| crystal | symmetry | system | theory | remark | result |
|---|---|---|---|---|---|
| amorphous multicomponent oxide with In, Ga and Zn cations in a mole ratio of 3:2:1 | - | In atom (neighbours O at 2.05, 2.06, 2.07 and 2.08 Å; nearest metal Zn at 3.11 Å; 4.8 Å from the defect) at an O vacancy (charge +1; the missing O was bonded to 1 In and 2 Ga; nearest metals Ga at 1.8 Å, Ga at 2.1 Å, In at 2.6 Å, Ga at 3.3 Å and Zn at 3.6 Å) | LAK on r²SCAN geometries | a learned potential made the glass; it may ionize in a larger cell; this form is never the stable one in HSE06 | net s spin on the atom (in its PAW sphere) 0.004 electrons; net p spin on the atom (in its PAW sphere) 0.001 electrons; net d spin on the atom (in its PAW sphere) 0.000 electrons |
| the gas-phase dissociative ionization e⁻ + GeF4(OH2) → GeF4⁺ + H2O + 2 e⁻ | - | - | ωB97M-V//ωB97X-D3(BJ) | not checked against measurements | thermochemical threshold energy at 0 K 15.00 eV |
| Si3H8* dissociation to SiH3SiH2* and SiH3* on the mixed Ni/Si termination of NiSi(010) (b < a < c setting) | - | - | harmonic transition-state theory on rev-vdW-DF2 | this method missed its lab check on barriers; an adsorbate has partly split; a pose with a barely broken bond is lower | log10 of the backward rate constant in s⁻¹ (300 °C, per site at unit coverages) 1.0 |
| reaction AlH2(Me-amd)* → AlH(Me-amd)* + H* on Al/Sc-terminated Al3Sc(111) | - | Me-amd: N,N'-dimethylacetamidinate | rev-vdW-DF2 | this method missed its lab check; no saddle, as the path falls straight to the products; the top lies below the separated reactants or products | energy of the proposed path's top above the adsorbed reactant -0.07 eV; energy of the proposed path's top relative to the gas-phase reactant -1.54 eV |
| molybdenite (MoS2) | P63/mmc, no. 194 | Br replacing S (BrS), each chemical potential set to the energy per atom of the pure element | HSE | not checked against measurements | formation energy with Fermi level in mid gap 1.63 eV; most stable charge with Fermi level in mid gap 1 e; formation energy with Fermi level at valence band top (charge +1) 0.91 eV; formation energy with Fermi level at valence band top (charge 0) 1.78 eV; formation energy with Fermi level at valence band top (charge -1) 3.19 eV |
| 3C-SiC:B (F-43m, 0.926% of Si sites, [B] = 4.5×10²⁰ cm⁻³) | - | neutral dopants arranged periodically, fixed undoped r2SCAN cell, without spin-orbit interaction | r²SCAN | not checked against measurements | Fermi level below the valence band edge (undoped host with as many holes in jellium) 0.066 eV |
| Cu/B/Cu sandwich with fcc (111) leads and an B coverage of 3 atoms/nm² | - | from bottom to top, no twist between close-packed directions, aligned leads | r²SCAN + Landauer transport | this method missed its lab check on sharp joins of pure metals; an idealized interface | specific resistance 0.198 fΩ m²; mean electron reflection probability 18.1 %; Landauer conductance per area 0.9141 ×10¹⁵ S/m² |
| rutile TiO2 with 1 Ti replaced by Sn in a supercell of 8 formula units | - | (001)-oriented film under 0% epitaxial strain, C2/m symmetry, axes of the ideal rutile cell, a ≤ b | DFT-LDA | not checked against measurements | lattice constant a 4.577 Å; lattice constant b 4.577 Å; lattice constant c 2.953 Å; volume per formula unit 30.93 Å³ |
| reaction Ir(cod)* → Ir(cyclo[CCH2CH2CHCHCH2CH2CH])* + H* on Si-terminated IrSi(011) (axes b < a < c) | - | cod: 1,5-cyclooctadiene | optB88-vdW//rev-vdW-DF2 | this method puts whole depositions too far uphill | reaction energy (each species adsorbed separately) 0.48 eV |
| gas-phase dissociative electron attachment e⁻ + Hdmamp → dmamp⁻ + H | - | parent molecule: 1-dimethylamino-2-methyl-2-propanol, dmamp: 1-dimethylamino-2-methyl-2-propoxyl radical | r²SCAN-D4//ωB97X-D3(BJ) | not checked against measurements | thermochemical threshold energy at 0 K 2.37 eV |
| Si(100)-(2×1), with one F on each dimer atom | - | etch step (*Ge)2(*GeF)SiF + HF(g) → (*Ge)2SiF2 + *GeHF (HF breaking the Si-Ge dimer bond; Ge in place of three of the site's Si neighbours), 1.18 nm² cell | transition-state theory on ωB97M-V//r²SCAN+rVV10 | r2SCAN+rVV10 missed its lab check on barriers | log10 of the rate of crossing the barrier in s⁻¹ (from the gas at 1 Torr, per free site, 25 °C) -13.9; log10 of the rate of crossing the barrier in s⁻¹ (from the gas at 1 Torr, per free site, 250 °C) -6.6; log10 of the rate of crossing the barrier in s⁻¹ (from the gas at 1 Torr, per free site, 600 °C) -2.6; log10 of the rate constant of crossing the barrier in s⁻¹ (from the adsorbed state, 25 °C) -10.7; log10 of the rate constant of crossing the barrier in s⁻¹ (from the adsorbed state, 250 °C) -0.6; log10 of the rate constant of crossing the barrier in s⁻¹ (from the adsorbed state, 600 °C) 4.9 |
| CHF3 adsorbate on a clean TiN(100) substrate | - | coverage 0.86 × 10¹⁴ cm⁻², molecular state | r²SCAN+rVV10 | the program warned about an electronic state | deformation energy of the surface 0.01 eV; deformation energy of the adsorbate 0.01 eV; interaction energy of the deformed adsorbate and surface -0.45 eV; nonlocal dispersion term of the adsorption energy -0.21 eV; zero-point energy change on adsorption 0.02 eV; highest harmonic wavenumber of the adsorbate 3129 cm-1 |
| Rh(C2H4)2Cp adsorbed on Si-terminated MnP-type RhSi(011) (axes b < a < c) | - | - | r²SCAN+rVV10//rev-vdW-DF2 | the same calculation in rev-vdW-DF2 missed its lab check | formation energy (against Rh(C2H4)2Cp(g)) -1.12 eV; formation energy (against Rh(s), CH4(g) and H2(g)) 10.39 eV |
| amorphous In-Ga-Zn oxide (In:Ga:Zn = 2:1:3) | - | O atom (bonded to 2 In and 2 Zn; 3.01 Å from the defect) at interstitial H (charge -1; as a hydroxyl; nearest metals In at 2.5 Å, Zn at 2.7 Å, In at 2.8 Å, In at 2.8 Å and In at 3.1 Å) | r²SCAN | not checked against measurements; a learned potential made the glass; it may ionize in a larger cell; metals trap two of the electrons, and in HSE06 such forms are almost never as stable as charge +1; includes a lasting rearrangement of the glass; without the cell's charged background, about 0.2 eV higher per unit of positive charge; with the core hole its sign may differ | initial-state O 1s binding-energy shift (relative to its element's mean in the defect-free film) 0.06 eV; initial-state O 1s binding-energy shift (relative to the same atom without the defect) 0.10 eV |
| surface reaction Zn(C2H5)_ad → Zn_ad + C2H5_ad on Co(0001) | - | - | r²SCAN+rVV10//rev-vdW-DF2 | the same calculation in rev-vdW-DF2 missed its lab check | activation barrier from the adsorbed reactant 0.82 eV |
| overall reaction WF6(g) + (7/6) Si3H8(g) = WSi2(s) + (3/2) SiF4(g) + (14/3) H2(g) | - | - | r²SCAN+rVV10//rev-vdW-DF2 | this method missed its lab check, putting depositions too far uphill | electronic reaction energy -6.94 eV; reaction free energy with each gas at 1 bar (200 °C) -8.89 eV; reaction free energy with each gas at 1 bar (300 °C) -9.26 eV; reaction free energy with each gas at 1 bar (400 °C) -9.63 eV |
| hydrogen transfer from adsorbed CH2CHC to the Si-terminated HfSi(210) surface (b < c < a setting) to form adsorbed CHCHC | - | - | rev-vdW-DF2 | - | C-H distance in the transition state (breaking bond) 1.63 Å; magnitude of the transition state's imaginary frequency (rigid slab) 993 cm-1; net Bader charge on the adsorbate in the transition state -2.08 e; zero-point correction to the forward barrier -0.16 eV |
| the gas-phase insertion GaF3 + SiCl2 → Ga(SiCl2F)F2 | - | - | PBE0-D3(BJ)//ωB97X-D3(BJ) | - | reaction enthalpy at 298 K -240.6 kJ/mol |
| sulfur–germanium neutral-atom pair in isolation | - | μ < 0 if Ge is δ−, lowest-energy electronic solution found | scalar-relativistic r²SCAN | - | dipole moment (1.8 Å apart) 1.04 D |
| a-Ta2O5 with a surface OH coverage of 4.7 per nm² | - | reaction [C4H12NSi]* + Ru(tmm)(CO)3 → [C4H12NSi]Ru(tmm)(CO)2* + CO (Ru(tmm)(CO)3 = tricarbonyl(trimethylenemethane)ruthenium) at a full inhibitor layer of bis(dimethylamino)dimethylsilane (bound by SiMe2(NMe2)2 + H* → SiC4H12N* + C2H7N; 3.1 per nm²), less one molecule per cell,, 1.27 nm² of surface per supercell | r²SCAN+rVV10 | an unconfirmed saddle; one patch of a glass that a learned potential made; the slab has a lower form | reacting Ru-N distance at the transition state 2.90 Å; reacting Ru-C distance at the transition state 2.62 Å |
| CoSi | P213, no. 198 | free-standing 1.27 nm thick (111) film, [1-21] transport at 300 K, 20 atomic planes, top and bottom surfaces differ, upper one terminated by Co and cut 0.71 Å above the nearest underlying Si plane | r²SCAN | not checked against measurements; magnetic here, unlike the bulk, perhaps spuriously; functionals differ widely on its moments | ballistic conductance per width 1.10 G₀/nm; ballistic conductance per cross-sectional area 0.0671 ×10¹⁵ S/m²; ratio to the bulk's ballistic conductance per area 1.01; ratio to the bulk's conductivity (at the same constant relaxation time) 0.909; share of the ballistic conductance in the majority spin channel 99 % |
| amorphous Al2O3 film surface carrying 7.2 fluorine atoms per nm² | - | ligand transfer F* + SiHCl(CH3)2 → H* + SiFCl(CH3)2, which hands H to a top Al atom (originally bonded to 2 O and 2 F), periodic surface cell, 1.11 nm² in area | r²SCAN+rVV10 | not checked against measurements; one patch of a glass that a learned potential made; the surface is metastable, as it has a lower form | adsorption energy before reaction (negative if bound) -0.88 eV; reaction energy (from the separated reactants to the separated products) 0.35 eV; reaction energy (from the separated reactants to the adsorbed products, before desorption) -0.29 eV; desorption energy of the gaseous product 0.63 eV |
| gaseous Ta(NtBu)⁺ | - | singlet, cation of: (tert-butylimido)tantalum | PBE0-D3(BJ)//ωB97X-D3(BJ) | a ground state's spin is unsure | electronic energy of the triplet relative to the singlet -0.03 eV |
| hydrogenated amorphous silicon carbonitride (SiCN:H) with 39% H (modelled as Si36N22C28H54) | - | reaction Si-H + HBr → Si-Br + H2 of one molecule with one Si-H bond, at one 1.5 Å bond picked for a low transition state, with the attacked Si bonded to 1 H, 2 N and 1 C, and the leaving H to 1 Si | r²SCAN on r²SCAN+rVV10 geometries | not checked against measurements; the glass is a bond-switching model | energy of the molecule beside the bond before it reacts (relative to the free gas and the empty glass) -0.25 eV |
| reaction GeOCl2(g) + e⁻ → GeCl2(g) + O⁻(g) | - | - | PBE0-D3(BJ)//ωB97X-D3(BJ) | not checked against measurements | thermochemical threshold energy at 0 K 1.82 eV |
| unsupported (101) nanosheet comprising 8 cationic layers of orthorhombic Pca21-HfO2 | - | polarization axis c, +1.5% applied biaxial strain, 1 OH⁻ bound to the positively poled surface and as many H⁺ to the negatively poled one per 37 Å² cell | r²SCAN+rVV10 | not checked against measurements | mean cation Bader charge in cation layer 7 (counted from the polarization's positive face) 2.66 e; mean cation Bader charge in cation layer 8 (counted from the polarization's positive face) 2.60 e |
| 4H-SiC | P63mc, no. 186 | H-H pair (H_i–H_i), 4H polytype, charge -1, spin 1/2, about C1 symmetry, nucleus: Si with 4 C at 1.89 to 1.90 Å and 1 H at 1.95 Å, 1.95 Å from the atom with the most spin | PBEsol on HSE06 geometries | this charge is never the stable one; the isotropic part lacks core polarization | isotropic ²⁹Si hyperfine coupling a -35.9 MHz; axial ²⁹Si hyperfine coupling b (A∥ = a + 2b) -0.40 MHz |
| aqueous Si–N hydrolysis of the Si(NH2)(OH)2-NHSiH3 cluster model of SiN_x with water as the attacking species | - | associative pathway in pure water, 3 extra explicit H2O | DLPNO-CCSD(T)/CBS//B3LYP-D4 plus ωB97M-V/SMD solvation | this method missed its lab check; the change with temperature is unreliable; ωB97M-V's Si-N barriers are far below those from measured etch rates | log10 of the Eyring rate per bond in s⁻¹ (80 °C, in pure water) 2.3; log10 of the Eyring rate per bond in s⁻¹ (160 °C, in pure water) 2.8 |
| O_i in a-In-Ga-Zn-O (In:Ga:Zn = 4:1:1) | - | at a site where it rests at charge 0 as a peroxide ion, with O bonded to Ga at 1.89 Å, In at 2.26 Å, and O bonded to Zn at 1.98 Å, In at 2.21 Å, Ga at 2.21 Å | HISS | a learned potential made the glass; not checked against measurements, and a related check on crystals missed; a single hole may be bound too weakly; one site in one model; includes a lasting rearrangement of the glass | transition level below conduction band (0/-1) 1.70 eV; transition level below conduction band (-1/-2) 1.47 eV; transition level above valence band (0/-1) 1.56 eV; transition level above valence band (-1/-2) 1.79 eV |
| pristine Ru(0001) | - | reaction AlCl3 → AlCl2* + Cl* at a full inhibitor layer of (dimethylamino)trimethylsilane (bound by SiMe3(NMe2) → SiC5H14N* + ½ H2; 1.9 per nm²), less one molecule per cell,, 1.57 nm² of surface per supercell | r²SCAN+rVV10 | an unconfirmed saddle | Bader charge of the reacting Ru atom at the transition state -0.10 e; Bader charge of the reacting Al atom at the transition state 2.19 e; Bader charge of the reacting Cl atom at the transition state -0.67 e |
| B-doped wurtzite GaN with B on 6.25% of cation sites | - | σ = 0, single SQS configuration, Ga45B3N48 | DFT-LDA | not checked against measurements | static permittivity perpendicular to c (at fixed strain) 9.81; static permittivity along c (at fixed strain) 10.82 |
| gaseous LuI | - | name: lutetium monoiodide | PBE0-D3(BJ)//ωB97X-D3(BJ) | not checked against measurements; includes a large, rough spin-orbit shift; probably a little low, as the bonds to iodine come out too short | vertical electron affinity 0.47 eV |